First-principles data

crystal; symmetry; system; method; remark; result
Ga1 N1; -; (0001) in-plane biaxial strain of +1.5%; Stillinger-Weber (force field); -; "energy relative to the unstrained structure 6.544 meV/atom; average in-plane stress (tensile positive) 6.001 GPa"
Fe5Ni; Cmmm; at 7.5 GPa; PET-OMat-S (machine-learned potential); -; atomic volume 10 Å³ per atom
S4 V1 W1; P-6m2, No. 187; (0001) in-plane biaxial strain of +1%; PBE+D3(BJ); -; "DOS within ~0.2 eV of EF 0.299 states/eV per atom; spin polarization ratio near the Fermi energy -45.30 %; largest on-site spin moment 0.645 Bohr magnetons"
O9 Pb3 Ti2 Zr1; Pm, No. 6; -; GGA-PBEsol; -; atomic volume 13 Å³ per atom
ZrAl3; Pm-3m; on the lattice of RhAl3; WC; -; "DOS within ~0.2 eV of EF 0.375 states/eV per atom; mean magnitude of the group velocity on the Fermi surface 8.046 10⁵ m/s"
As1 Bi1 Fe3 Pd2; Fd-3m, No. 227; -; GGA-PBE; -; lattice parameter a 12.21 angstrom
ordered Ga0.75Al0.25N; P-43m, No. 215; -; GFN1-xTB (tight binding); without LO-TO splitting; highest Γ-point phonon frequency 475 cm-1
S3 Se1 Ta1 W1; P3m1, No. 156; (0001) in-plane biaxial strain of +1%; PBE+D3(BJ); -; out-of-plane strain ε⊥ for the (0001) orientation -0.279 %